Computed values

- B6SbP5 (P31m): RPA@r2SCAN heat of formation -0.3 eV atom⁻¹
- Sc4Zr2ZnGaC2 (I4/mmm): PET-MAD-S 1.6 (machine-learned potential) θD^el 538.1 K
- Ga3B4P7 (I-4m2), -3% biaxial strain in the (100) plane: DFT (PBEsol) (remark: without LO-TO splitting) highest-frequency Γ mode without LO–TO splitting 732 cm^-1
- Zr5V (C2/m): MACE-MPA-0 (machine-learned potential) (remark: without LO-TO splitting) highest-frequency Γ mode without LO–TO splitting 125 cm^-1
- SrCa3S4 (R-3m): DFT (PBEsol) θD^el 419.9 K
- HfNbSn (I4mm): PET-OMat-S (machine-learned potential) wavenumber of the lowest-lying optical phonon at the Brillouin zone centre (negative if imaginary) 140.0 cm^-1
- B5N2P2As (R3m): MACE-MPA-0 (machine-learned potential) wavenumber of the lowest-lying optical phonon at the Brillouin zone centre (negative if imaginary) 120.4 cm^-1
- ScAgS2 (P-3m1): DFT (PBEsol) (remark: without LO-TO splitting) highest-frequency Γ mode without LO–TO splitting 318 cm^-1
- CuAlSeTe (I212121): DFT (LDA) theoretical electronic band gap 0.7 eV
- MgPb3Sn2Se6 (P3m1), [11-20], [1-100] shear strain component = +3.6%: N12 theoretical electronic band gap 0.0 eV
- HfMoCu (P4/nmm): PBEsol+DMFT max. long-lived d moment (PM state) 0.051 μ_B, max. instantaneous d moment 1.738 μ_B, quasiparticle mass renormalization 1.031
- Mg3CdO4 (C2/m): DFT (r2SCAN) mean atomic volume 10 Å^3/atom
- MgCdS2 (R-3m): DFT (LDA) mean atomic volume 23 Å^3/atom
- TaRh (Pmma): DFT (r2SCAN) wavenumber of the lowest-lying optical phonon at the Brillouin zone centre (negative if imaginary) 12.91 cm^-1
- trigonal BaSi2, under biaxial strain of +1.5% in the (10-10) plane: DFT (PBEsol) wavenumber of the lowest-lying optical phonon at the Brillouin zone centre (negative if imaginary) 137.4 cm^-1
- HfRu4VN6 (P3m1): hybrid DFT (HSE06) average DOS within approximately ±0.4 eV of the Fermi level 0.254 states/eV per atom